First-principles data

[r²SCAN] monoclinic gallium sesquioxide, (V_O + Ge_Ga) complex, charge +1, O position with CN 3 and d(O–Ga) = 1.84–1.94 Å, plus Ga position with CN 4 and d(Ga–O) = 1.84–1.87 Å (remark: such values missed their lab check, which had only other elements): Ga 2p XPS binding energy shift from the pristine host (initial-state approximation, one atom 2.0 Å away from the defect center) = 0.83 eV, Ga 2p XPS binding energy shift from the pristine host (initial-state approximation, one atom 2.7 Å away from the defect center) = 0.82 eV, Ga 2p XPS binding energy shift from the pristine host (initial-state approximation, one atom 3.9 Å away from the defect center) = 0.42 eV
[r²SCAN] ZB gallium monoarsenide, (V_Ga + V_As) complex, q = -2 (remark: such values missed their lab check, which had only other elements; one k-point can split like atoms by about 0.3 eV): initial-state contribution to the Ga 2p XPS binding-energy shift from the pristine crystal, averaged over 2 atoms 2.7 Å from the defect centre = 0.06 eV, Ga 2p XPS binding energy shift from the pristine host (initial-state approximation, one atom 3.4 Å away from the defect center) = 0.32 eV, Ga 2p BE(defective) − BE(pristine), initial state only, 4-atom mean for the lower-valued of 2 kinds of site at 4.1 Å from the defect centre = -0.68 eV, initial-state Ga 2p core-level binding energy shift relative to the pristine crystal, averaged over 2 atoms at 4.1 Å from the defect center (higher value of 2 inequivalent site types at that distance) = -0.57 eV, initial-state contribution to the Ga 2p XPS binding-energy shift from the pristine crystal, averaged over 3 atoms 4.9 Å from the defect centre = -0.61 eV
[r²SCAN] wurtzite gallium mononitride, (F_i + P_N) complex, q = +3 (remark: such values missed their lab check, which had only other elements): Ga 2p XPS binding energy shift from the pristine host (initial-state approximation, one atom 4.1 Å away from the defect center) = 0.88 eV, Ga 2p XPS binding energy shift from the pristine host (initial-state approximation, one atom 4.8 Å away from the defect center) = 1.84 eV
[r²SCAN] InGaZnO4 (indium gallium zinc oxide) (space group P2/m), (V_Zn + Mg_Zn) complex, -2 charge state, Ga and Zn arranged in ordered rows (remark: such values missed their lab check, which had only other elements): Ga 2p BE(defective) − BE(pristine), initial state only, 2-atom mean for the lower-valued of 2 kinds of site at 2.8 Å from the defect centre = -0.97 eV, initial-state Ga 2p core-level binding energy shift relative to the pristine crystal, averaged over 2 atoms at 2.8 Å from the defect center (higher value of 2 inequivalent site types at that distance) = -0.77 eV, initial-state contribution to the Zn 2p XPS binding-energy shift from the pristine crystal, averaged over 2 atoms 3.6 Å from the defect centre = -0.71 eV, Ga 2p XPS binding energy shift from the pristine host (initial-state approximation, one atom 4.3 Å away from the defect center) = -0.76 eV